Simulation summary

We ran optB88-vdW on As₃GaN₄ (#156) and found that its formation energy is 0.3 eV per atom.